r²SCAN predicts that O-deficient site (V_O) with 2 F added, close to the a-HfO$_2$/a-InGa$_3$Zn$_2$O$_8$ interface (distance from interface 1 into the amorphous InGa$_3$Zn$_2$O$_8$: 0.7 Å) (remark: one site in one model; a nearby site is lower; a lower state of another sort isn't counted; a lower structure may be missing; not checked against measurements) has an E$_b$ (positive = bound) vs. 2 isolated interstitial F atoms 5.4 Å into a-InGa$_3$Zn$_2$O$_8$, E$_F$ at the VBM of a-InGa$_3$Zn$_2$O$_8$ of -1.10 eV, a binding energy (positive if bound) relative to 2 separate atoms of interstitial F 5.4 Å into the amorphous InGa$_3$Zn$_2$O$_8$, Fermi level at mid-gap of amorphous InGa$_3$Zn$_2$O$_8$ of 1.77 eV and a binding energy (positive if bound) relative to 2 separate atoms of interstitial F 5.4 Å into the amorphous InGa$_3$Zn$_2$O$_8$, Fermi level at the CBM of amorphous InGa$_3$Zn$_2$O$_8$ of 1.77 eV.